Q: What does rev-vdW-DF2 give for the reaction MoCpN(CO)* → MoCp(CO)* + N* on Mo(110) (remark: this method puts whole depositions too far uphill; close to its periodic image, so may depend on the cell's size)?
A: The ΔE_rxn (species adsorbed separately) is 0.50 eV.

Q: What does RPBE//r²SCAN+rVV10 give for the etch step (*N)2SiF2 + HCl(g) → (*N)SiClF2 + *NH (HCl breaking the Si-N back bond; once the site has reacted with 1 HF) on amorphous Si3N4 with 4.3 F and 4.3 NH per nm² (at the Si that starts bonded to F at 1.58, F at 1.58, N at 1.72 and N at 1.74 Å, whose 1.72 Å bond breaks, 1.16 nm² cell) (remark: r2SCAN+rVV10 missed its lab check on barriers; its edge-sharing tetrahedra may be unusually reactive; one patch of a glass that a learned potential made; one site of one small amorphous model; the surface is metastable, as it has a lower form)?
A: The E_act (adsorbed reactants → TS) is 1.13 eV, the energy of the transition state with respect to the infinitely separated reactants is 1.16 eV and the backward barrier is 1.05 eV.

Q: What does LAK on r²SCAN geometries give for an O atom (bonded to 1 In and 2 Ga; 3.08 Å from the defect) at an O vacancy (charge 0; the missing O was bonded to 1 In, 1 Ga and 2 Zn; nearest metals Ga at 1.5 Å, In at 1.9 Å, Zn at 2.2 Å, Zn at 2.5 Å and In at 3.5 Å) in amorphous InGaZnO4 (cooled at 270 K/ps) (remark: such values missed their lab check; a learned potential made the glass)?
A: The C_Q (e²qQ/h) of ¹⁷O is 4.48 MHz.

Q: What does r²SCAN-D4//ωB97X-D3(BJ) give for the gas-phase dissociative electron attachment e⁻ + BClBr → BCl⁻ + Br (remark: not checked against measurements)?
A: The thermodynamic threshold (T = 0 K) is 2.96 eV.

Task: estimate the rev-vdW-DF2 result for the loss of one Cl atom from adsorbed AlCl3F to the Al/Rh-terminated RhAl(110) surface, leaving AlCl2F* and Cl* (remark: this method puts whole depositions too far uphill).
Answer: ΔE_rxn (species adsorbed separately) -0.30 eV

Task: estimate the r²SCAN+rVV10 result for monolayer HfSe2 on a polar monolayer of α-In2Se3-type Ga2Se3 (1×1 on 1×1 cells, the polar layer strained to fit, the polar layer's dipole towards HfSe2, which lies on its fourfold side) (remark: not checked against measurements; rough, as the gap is nearly or fully closed).
Answer: VBO (HfSe2 − polar layer) -0.862 eV, HfSe2 VBM vs. vacuum below the polar layer -7.171 eV, E_CBM(HfSe2) − E_CBM(polar layer) -1.387 eV and E_CBM(HfSe2) − E_vac(below the polar layer) -6.243 eV

Q: What does HSE06-D3(BJ)//r²SCAN+rVV10 give for the etch step (*O)SiCl3 + HF(g) → *OH + SiCl3F(g) (HF breaking the last Si-O back bond; once the site has reacted with 2 HCl) on a-SiO2 (4.1 OH/nm²) (Si site, starting coordination 1 O (1.61 Å) + 3 Cl (2.01, 2.03, 2.04 Å), rupture of the 1.61 Å bond, lateral cell area 1.45 nm²) (remark: not checked against measurements; one patch of a glass that a learned potential made; one site of one small amorphous model; the surface is metastable, as it has a lower form)?
A: The pre-reaction adsorption energy (negative = favorable) is -0.61 eV, the relative energy of the separated products (separated reactants = 0) is 0.01 eV, the energy of reaction for the most favourable site examined, with reactants and products at infinite separation is -0.14 eV and the ΔE (separated reactants → adsorbed products) is -0.32 eV.

Task: estimate the PBEsol result for Pd on Ni's site in B2 NiAl in Pm-3m (remark: not checked against measurements).
Answer: hydrostatic strain-induced shift in formation energy at ΔV/V = -1.5% 86 meV, hydrostatic strain-induced shift in formation energy at ΔV/V = +1.5% -82 meV, formation energy shift under -2% in-plane biaxial strain on (001) 83 meV, formation energy shift under +2% in-plane biaxial strain on (001) -72 meV, change in defect formation energy at -1% strain under uniaxial stress along [100] 12 meV and change in defect formation energy at +1% strain under uniaxial stress along [100] -12 meV

Q: What does rev-vdW-DF2//r²SCAN+rVV10 give for the reaction Cl* + H* → HCl(g) (recombinative desorption) at the two atoms of one dimer (Si-Cl and Si-H) on Si(001)-(2×1):H with one C atom immediately below the reaction site, which is itself not part of the H coverage (2.36 nm² supercell) (remark: r2SCAN+rVV10 missed its lab check on barriers; no saddle was found)?
A: The E_a is 2.90 eV.

Task: estimate the r²SCAN+rVV10 result for the reaction NH2(surface) + 1/2 F2(g) → F(surface) + 1/2 N2(g) + H2(g) on GaN(0001) surface with 3/4 ML NH2 and 1/4 ML NH3 atop Ga, after substitution of F for 8.6 NH2 per nm² (1.05 nm² supercell) (remark: not checked against measurements; the polar slab has an unscreened field).
Answer: integral reaction energy at this coverage, averaged from zero coverage -2.66 eV

Q: What does RPBE give for φ-AgIn2 in I4/mcm (remark: not checked against measurements)?
A: The A_FS (sum of spin-up and spin-down) is 29.5 Å⁻², the Fermi velocity averaged over the Fermi surface is 11.5 ×10⁵ m/s and the DOS at E_F is 0.429 states/(eV atom).

Q: What does HSE06 (partly with r²SCAN force constants) + T-matrix and Boltzmann transport give for N on Sb's site in AlSb in F-43m (neutral, 1e20 defects/cm³, 300 K, relaxation-time approximation) (remark: the same calculation in r2SCAN missed its lab check)?
A: The frequency at which the cumulative κ_L reaches 50% of its total is 1.1 THz and the MFP at the 50% point of the phonon thermal conductivity accumulation function is 640 nm.

Task: estimate the r²SCAN result for a freestanding (11-20) thin film (t = 1.76 nm) of elemental ruthenium in P6_3/mmc, no. 194 (13 atomic layers thick, [1-100] transport direction, T = 300 K) (remark: not checked against measurements; magnetic here, unlike the bulk, perhaps spuriously; functionals differ widely on its moments).
Answer: width-normalized ballistic conductance at ΔE_F = -0.2 eV 15.5 G₀/nm, width-normalized ballistic conductance at ΔE_F = -0.1 eV 16.5 G₀/nm, width-normalized ballistic conductance at ΔE_F = +0.1 eV 18.4 G₀/nm and width-normalized ballistic conductance at ΔE_F = +0.2 eV 19.7 G₀/nm

Task: estimate the PBEsol ΔSCF on r²SCAN+rVV10 geometries result for a surface Rh atom (bonded to 9 Rh, and to 2 C of the adsorbate; 0.1 Å above the adsorbate-free surface's top heavy atom; one of 2 alike) beside intact adsorbed pyridine on pristine Rh(111) (surface coverage 1.01 nm⁻²) (remark: its lab check passed, but had no case like this).
Answer: Rh 3d5/2 XPS peak position on a Fermi-referenced binding-energy scale calibrated with one measured line 307.09 eV and Rh 3d5/2 chemical shift referenced to the substrate's own Rh 3d5/2 line -0.13 eV

Q: What does harmonic transition-state theory on rev-vdW-DF2 give for the reaction Ti(CH3CH(CH2)CH3)F3* → Ti(CH3C(CH2)CH3)F3* + H* on Al-terminated γ-TiAl(110) (remark: this method missed its lab check on barriers; the barrier may be too low, as DFT didn't follow the whole path)?
A: The log10 of the forward rate coefficient in s⁻¹ at 200 °C is 8.7, the log10 of the forward rate coefficient in s⁻¹ at 300 °C is 9.5, the log10 of the forward rate coefficient in s⁻¹ at 400 °C is 10.1 and the log10(k_rev/s⁻¹) at 300 °C, per site at unit coverages is 9.8.

Q: What does r²SCAN ΔSCF on r²SCAN+rVV10 geometries give for a surface Ir atom (bonded to O and 9 Ir, and to S of the adsorbate; 1.1 Å below the adsorbate-free surface's top heavy atom; one of 2 alike) beside adsorbed atomic S on Ir(111) slab with a p(2×2) array of O adatoms in threefold fcc positions (¼ monolayer) (surface coverage 0.98 nm⁻²)?
A: The Ir 4f7/2 XPS peak position on a Fermi-referenced binding-energy scale calibrated with one measured line is 60.98 eV, the Ir 4f7/2 chemical shift referenced to the substrate's own Ir 4f7/2 line is 0.17 eV, the Ir 4f7/2 CLS in the initial-state approximation, relative to the substrate peak is 0.07 eV and the screening component of the substrate-referenced iridium 4f7/2 binding-energy shift is 0.10 eV.

Task: estimate the PBEsol + Landauer transport result for the bcc Mo(110) / C54 TiSi2(001) junction (bottom → top, 11:4 surface cells, max. strain 2%, θ = 12° between close-packed rows of successive crystals, axes a < b < c) (remark: the same calculation in r2SCAN missed its lab check on sharp joins of pure metals; an idealized interface).
Answer: Sharvin-corrected specific resistance 1.72 fΩ m², mean electron reflection probability for incidence from the lower Mo 72.7 %, mean interface reflection probability for electrons from the upper TiSi2 38.8 % and Landauer conductance per unit cross-sectional area 0.3247 ×10¹⁵ S/m²

Q: What does r²SCAN give for an O atom (bonded to 1 In and 3 Ga; 2.30 Å from the defect) at interstitial H (charge -1; as H on metal; nearest metals Ga at 1.6 Å, Ga at 1.7 Å, Ga at 2.9 Å, Ga at 3.1 Å and Ga at 3.2 Å) in amorphous In-Ga-Zn-O (In:Ga:Zn = 1:4:1) (remark: not checked against measurements; a learned potential made the glass; usually not the lowest form at this charge; without the cell's charged background, about 0.2 eV higher per unit of positive charge; with the core hole its sign may differ)?
A: The O 1s BE shift (initial state only) vs. mean O BE of the defect-free film is -0.02 eV and the initial-state O 1s core-level shift (CLS) from the same atom's binding energy in the pristine structure is -0.13 eV.

Task: estimate the r²SCAN result for Br on O's site in alpha-Al2O3 in R-3c.
Answer: nearest-neighbour Br–O distance, charge state +3 1.89 Å, Br displacement from the ideal lattice site, charge state +3 0.71 Å, nearest-neighbour Br–Al distance, charge state +2 2.18 Å, Br displacement from the ideal lattice site, charge state +2 0.25 Å, nearest-neighbour Br–Al distance, charge state +1 2.18 Å and Br displacement from the ideal lattice site, charge state +1 0.17 Å

Task: estimate the r²SCAN result for the Nb_Zn defect in B4 zinc monoxide (q = +3).
Answer: distance of the niobium atom from its nominal lattice position 0.06 Å

Task: estimate the r²SCAN+rVV10 result for a free-standing (010) film of 2 cation layers cut from polar orthorhombic (Pca21) ZrO2 (polar axis c, with 2 × (O replaced by 2 F) on each face per 27 Å² cell) (remark: not checked against measurements; the film left that phase as it relaxed, and what it became depends on the search).
Answer: layer-averaged bond length for cation layer 1 (layer 1 outermost, both faces averaged) 2.099 Å

Task: estimate the PBEsol at r²SCAN's lattice result for the Sn_Hf–H_i complex in monoclinic hafnium(IV) oxide (charge +1, C1 symmetry, local vibrational mode: the 2nd highest of 2, a bend or wag of H across its bond to O).
Answer: mode frequency (harmonic) 940 cm-1

Q: What does B2GP-PLYP-D3(BJ)//ωB97X-D3(BJ) give for the gas-phase dipolar dissociation e⁻ + In(NCO) → In⁺ + NCO⁻ + e⁻ (remark: not checked against measurements)?
A: The thermodynamic threshold (T = 0 K) is 6.46 eV.

Task: estimate the LDA + Kubo-Greenwood on PBEsol geometries result for randomly distributed substitutional Ti on Al sites in titanium trialuminide in I4/mmm, no. 139 (D0₂₂ structure, 3.1 defects per 100 lattice sites, i.e. 4% of the Al sublattice, static lattice, directionally averaged) (remark: not checked against measurements).
Answer: ρ_res 79.0 uOhm cm and ρ_res/c (c = defect concentration) 25 μΩ cm per % of sites